When EuZn in No. 62 (lattice fixed to that of EuAg) is calculated with r2SCAN, the average DOS within approximately ±0.4 eV of the Fermi level is 2.002 states/eV per atom, the spin polarization around the Fermi energy is 70.98 %, the arithmetic mean of the Voigt and Reuss shear moduli is 10.80 GPa, the Hill-averaged Young's modulus is 28.46 GPa, the highest spin magnetic moment among all atomic sites is 6.989 μB and the ν<sub>H</sub> is 0.318.
We ran GFN1-xTB (tight binding) on TiNb<sub>3</sub>S<sub>8</sub> in No. 164 ((0001) plane strained biaxially by -1%) (remark: doubtful: the cell isn't fully relaxed) and found that its average DOS within approximately ±0.4 eV of the Fermi level is 0.986 states/eV per atom, its elastic strain energy is 3.773 meV/atom and its direction-averaged in-plane stress σ<sub>ip</sub> (positive for tension) is -1.424 GPa.
We ran PBEsol on Ta<sub>4</sub>WCr<sub>3</sub>N<sub>4</sub> in No. 38 and found that its average DOS within approximately ±0.4 eV of the Fermi level is 0.339 states/eV per atom, its arithmetic mean of the Voigt and Reuss shear moduli is 187.8 GPa, its Hill-averaged Young's modulus is 473.1 GPa, its ν<sub>H</sub> is 0.260, its polycrystalline longitudinal elastic wave velocity v<sub>l</sub> is 6.473 km/s and its v<sub>t</sub> (polycrystal) is 3.686 km/s.
When Hf9Ta2NbO3 in P-3m1 is calculated with PBEsol, the average DOS within approximately ±0.4 eV of the Fermi level is 0.667 states/eV per atom.
When NaFeH<sub>3</sub> in No. 194 (parallel spin alignment) is calculated with r2SCAN+SOC, the average DOS within approximately ±0.4 eV of the Fermi level is 0.328 states/eV per atom, the highest spin magnetic moment among all atomic sites is 2.074 μB and the maximum absolute site-resolved orbital moment m<sub>orb</sub> is 0.105 μB.
We ran LDA on Sc<sub>6</sub>SnTe<sub>4</sub>S in No. 12 (lattice fixed to that of Sc<sub>6</sub>GeTe<sub>4</sub>S) and found that its average DOS within approximately ±0.4 eV of the Fermi level is 0.502 states/eV per atom.
When ZrPd<sub>6</sub>Ga in No. 38 ((001)-plane biaxial strain: +1.5%, cell clamped out of plane) is calculated with r2SCAN, the average DOS within approximately ±0.4 eV of the Fermi level is 0.405 states/eV per atom, the elastic strain energy is 8.226 meV/atom and the direction-averaged in-plane stress σ<sub>ip</sub> (positive for tension) is 5.516 GPa.
We ran r2SCAN on HfTiNi in No. 62 (remark: doubtful: the average over energy may be far from the value at the Fermi level itself, and can even change the other way) and found that its average DOS within approximately ±0.4 eV of the Fermi level is 0.822 states/eV per atom.
We ran r2SCAN on monoclinic TaMoRu2Ni2Si6 in Cm (+3% axial strain in the [001] direction) and found that its average DOS within approximately ±0.4 eV of the Fermi level is 0.344 states/eV per atom, its elastic strain energy is 3.370 meV/atom and its tension-positive uniaxial stress is 2.768 GPa.
When Cr<sub>6</sub>AgSe<sub>8</sub> in No. 148 is calculated with PBEsol, the average DOS within approximately ±0.4 eV of the Fermi level is 0.680 states/eV per atom, the arithmetic mean of the Voigt and Reuss shear moduli is 23.76 GPa, the Hill-averaged Young's modulus is 64.30 GPa, the elastic modulus C<sub>11</sub> is 91.95 GPa, the elastic modulus C<sub>12</sub> is 49.95 GPa and the elastic modulus C<sub>13</sub> is 50.30 GPa.
When Al2W2O7 in C2/m (at 5 GPa) is calculated with LDA+SOC, the average DOS within approximately ±0.4 eV of the Fermi level is 0.242 states/eV per atom.
When Pt<sub>2</sub>NiPdTe<sub>8</sub> in No. 2 is calculated with LDA, the average DOS within approximately ±0.4 eV of the Fermi level is 0.461 states/eV per atom.
When η-TiNi3 in P63/mmc is calculated with HSE06, the average DOS within approximately ±0.4 eV of the Fermi level is 0.137 states/eV per atom.
We ran r2SCAN+rVV10 on W<sub>3</sub>RuS<sub>4</sub> in No. 2 and found that its average DOS within approximately ±0.4 eV of the Fermi level is 0.431 states/eV per atom.
When Mo2WAl3O12 in C2/m is calculated with LDA, the average DOS within approximately ±0.4 eV of the Fermi level is 0.162 states/eV per atom.
When Cr<sub>2</sub>CN in No. 40 is calculated with OFR2, the average DOS within approximately ±0.4 eV of the Fermi level is 0.525 states/eV per atom and the ΔE vs. P-6m2 order is 7.006 meV/atom.
We ran rev-vdW-DF2 on Sn2Si5C4Ge3 in R3m and found that its average DOS within approximately ±0.4 eV of the Fermi level is 0.195 states/eV per atom.
We ran vdW-DF2 on Zr<sub>8</sub>In<sub>4</sub>GaSn<sub>3</sub> in No. 139 (lattice fixed to that of Zr<sub>8</sub>In<sub>4</sub>Al<sub>3</sub>Ga) and found that its average DOS within approximately ±0.4 eV of the Fermi level is 0.583 states/eV per atom.
We ran MS-PBEl on Zr<sub>3</sub>As<sub>4</sub> in No. 220 (uniaxial strain ε = -1.6% along [001]) and found that its average DOS within approximately ±0.4 eV of the Fermi level is 0.247 states/eV per atom.
We ran r2SCAN on Ta8Co2AlGa in P422 and found that its average DOS within approximately ±0.4 eV of the Fermi level is 0.747 states/eV per atom.
When ZrMo<sub>2</sub>Si<sub>3</sub>C<sub>6</sub> in No. 156 is calculated with LDA, the average DOS within approximately ±0.4 eV of the Fermi level is 0.325 states/eV per atom.
When Zr2TiPd2Si3 in Cmc21 (on the lattice of Zr2TiCo2Si3) is calculated with PBEsol, the average DOS within approximately ±0.4 eV of the Fermi level is 0.459 states/eV per atom.
We ran LDA on rock-salt ScBi in Fm-3m and found that its average DOS within approximately ±0.4 eV of the Fermi level is 0.228 states/eV per atom.
We ran r2SCAN on ScZrP<sub>2</sub> in No. 123 and found that its average DOS within approximately ±0.4 eV of the Fermi level is 0.332 states/eV per atom and its ΔE vs. R-3m order is -0.288 meV/atom.
We ran LDA on Y<sub>4</sub>SiPTeSe in No. 10 and found that its average DOS within approximately ±0.4 eV of the Fermi level is 0.287 states/eV per atom.
When Ca2LuPt7P3 in I-4m2 is calculated with BLYP, the average DOS within approximately ±0.4 eV of the Fermi level is 0.311 states/eV per atom.
When Ni<sub>2</sub>Pd<sub>8</sub>Ga in No. 12 (non-spin-polarized) is calculated with r2SCAN, the average DOS within approximately ±0.4 eV of the Fermi level is 1.419 states/eV per atom.
When V<sub>2</sub>FePt<sub>9</sub> in No. 123 is calculated with HSE12 (remark: doubtful: the cell isn't fully relaxed), the average DOS within approximately ±0.4 eV of the Fermi level is 0.330 states/eV per atom, the spin polarization around the Fermi energy is -3.88 % and the highest spin magnetic moment among all atomic sites is 3.937 μB.
When Sc<sub>5</sub>Ge<sub>3</sub> in No. 193 ((0001) plane strained biaxially by +3%) is calculated with HSE06 (remark: doubtful: the average over energy may be far from the value at the Fermi level itself, and can even change the other way), the average DOS within approximately ±0.4 eV of the Fermi level is 0.453 states/eV per atom.
We ran r2SCAN+rVV10 on Mo<sub>5</sub>SSe<sub>4</sub>Te<sub>5</sub> in No. 156 (remark: doubtful: the average over energy may be far from the value at the Fermi level itself, and can even change the other way) and found that its average DOS within approximately ±0.4 eV of the Fermi level is 0.503 states/eV per atom.
When Zr<sub>4</sub>Co<sub>3</sub>NiSi<sub>4</sub> in No. 6 is calculated with OFR2, the average DOS within approximately ±0.4 eV of the Fermi level is 0.686 states/eV per atom.
We ran SOGGA on Ge<sub>2</sub>STe<sub>3</sub> in No. 164 (lattice fixed to that of Hf<sub>2</sub>STe<sub>3</sub>) and found that its average DOS within approximately ±0.4 eV of the Fermi level is 0.611 states/eV per atom.